Calculated properties

At the r²SCAN level, hexagonal TaMo2CN2(11-20) (P-6m2) (thickness t = 7.2 Å) shows a D(E) averaged from about 0.2 eV below to about 0.2 eV above E_F of 0.478 states/eV per atom.